C4GeSi5 in P3m1 by GGA-PBEsol => density of states within about 0.2 eV of the Fermi energy 0.131 states/eV per atom
NbMoAl6 in Cmmm by r²SCAN => density of states within about 0.2 eV of the Fermi energy 0.362 states/eV per atom, Hill shear modulus 101.8 GPa, E_VRH 247.1 GPa, polycrystalline Poisson's ratio ν (Hill average) 0.214, polycrystalline longitudinal elastic wave velocity vl 7.662 km/s, speed of sound (shear waves, polycrystal) 4.620 km/s
AgZr3 in Pm-3m, -1% isotropic strain within the (001) plane by GGA-PBEsol => density of states within about 0.2 eV of the Fermi energy 1.291 states/eV per atom, mean magnitude of the group velocity on the Fermi surface 2.883 10⁵ m/s, energy difference ΔE with respect to the unstrained lattice 1.465 meV atom⁻¹, average of the two in-plane principal stresses (tension taken as positive) -1.089 GPa
Ge3MoSi3W2 in I4mm by r²SCAN => density of states within about 0.2 eV of the Fermi energy 0.118 states/eV per atom
CuIn2O6Sn in P-6m2, -0.5% isotropic strain within the (0001) plane by GGA-PBEsol => density of states within about 0.2 eV of the Fermi energy 0.262 states/eV per atom, spin polarization around the Fermi energy 64.93 %, maximum atom-resolved spin moment 0.543 μB, energy difference ΔE with respect to the unstrained lattice 0.622 meV atom⁻¹, average of the two in-plane principal stresses (tension taken as positive) -1.249 GPa
CrSi (chromium monosilicide) in P213 by DFT-LDA => density of states within about 0.2 eV of the Fermi energy 1.051 states/eV per atom
Al6CuIr in P-6m2, under 2.5 GPa by GGA-PBEsol => density of states within about 0.2 eV of the Fermi energy 0.326 states/eV per atom
BaFe2O6Pb in P4/mmm by GGA-PBEsol => density of states within about 0.2 eV of the Fermi energy 0.243 states/eV per atom, spin polarization around the Fermi energy -13.00 %, maximum atom-resolved spin moment 2.824 μB
Cu (copper), under 3 GPa by GGA-PBEsol => density of states within about 0.2 eV of the Fermi energy 0.293 states/eV per atom, mean magnitude of the group velocity on the Fermi surface 11.03 10⁵ m/s, Drude ħω_p (rms average over x, y and z) 9.192 eV, direction-averaged resistivity scaling figure of merit (ρ0λ) 6.462 10⁻¹⁶ Ω m² [experiment: Cu (Fm-3m) at ambient pressure: plasma energy = 9.04 eV (unscreened Drude value)]
CaHfAu2Sn4 in P4/mmm by rSCAN => density of states within about 0.2 eV of the Fermi energy 0.459 states/eV per atom
AsFeOsSb3 in Pm, [010] axis strained uniaxially by +1.5% by GGA-PBEsol => density of states within about 0.2 eV of the Fermi energy 0.376 states/eV per atom, energy difference ΔE with respect to the unstrained lattice 2.656 meV atom⁻¹, uniaxial stress (+ tensile, − compressive) 2.712 GPa
NbSi2Ti in P4/mmm by LDA (VWN)+SOC => density of states within about 0.2 eV of the Fermi energy 0.637 states/eV per atom, mean magnitude of the group velocity on the Fermi surface 3.661 10⁵ m/s
CoFe in Pm-3m, uniaxial ε_[111] = +3%, ε⊥ = 0 by GGA-PBEsol => density of states within about 0.2 eV of the Fermi energy 0.743 states/eV per atom, spin polarization around the Fermi energy -62.44 %, maximum atom-resolved spin moment 2.731 μB, energy difference ΔE with respect to the unstrained lattice 10.88 meV atom⁻¹, uniaxial stress (+ tensile, − compressive) 10.66 GPa [experiment: unstrained CoFe (CuZn type, Pm-3m): ordered moment = 3 μB (for Fe, ordered state)]
B2 NiGa in Pm-3m by PBE+SOC => density of states within about 0.2 eV of the Fermi energy 0.457 states/eV per atom
GaS4V in Cmmm, under 5 GPa by RPBE => density of states within about 0.2 eV of the Fermi energy 0.388 states/eV per atom
N3NbTa2 in P-62m by r²SCAN => density of states within about 0.2 eV of the Fermi energy 0.108 states/eV per atom